MnAsS4 in C2/m, No. 12, two-dimensional crystal, 2 layers | DFT-HSE06 | magnetic moment per atom 0.39 μ_B/atom
Ru2IrO6, (0001) film, about 8 Å thick ({111} on the underlying cubic axes), with Se for the outermost O | rMS-RPBEl | magnetic moment per atom 0.33 μ_B/atom
Mn2Co4Ga2C, (101)-cut slab, about 8 Å thick (on the ordered crystal's own axes), with Fe for the outermost Co | DFT-PBEsol | magnetic moment per atom 1.15 μ_B/atom
europium(II) hydride (EuH2) in Pnma, No. 62, (001) surface, 6.9 Å film | DFT-PBEsol | magnetic moment per atom 2.33 μ_B/atom